First-principles data

Formula  Symmetry  Case  Theory  Remark  E_vac − E_VBM [eV]  lab value
orthorhombic tridymite (SiO2)  C222_1  (110) surface plane, 13.2-Å-thick slab  PBE  -  6.54  SiO2 (amorphous): ionisation energy 9.4 eV
2H-CuAlO2  P6_3/mmc  (11-20) surface plane, 5.7-Å-thick slab  PBEsol  -  4.77  -
TlYS2  R-3m  (11-20) surface plane, 4.0-Å-thick slab  vdW-DF-C09  -  5.29  -
HfMoO5  Cm  (010) surface, 5.7 Å film  PBEsol  -  6.88  -
cotunnite-type CaH2  Pnma  (100) surface plane, 5.9-Å-thick slab  HSE06@PBE  -  6.10  -
PtS2  P-3m1  sheet, 1-layer  PBE+D3(BJ)  -  6.37  -
CuPt-ordered GaAs0.5Sb0.5  -  (11-20) surface plane, 4.2-Å-thick slab  PBEsol  -  5.06  -
MoSeTe  P-3m1  sheet, 1-layer  HSE06@PBE  doubtful  4.89  -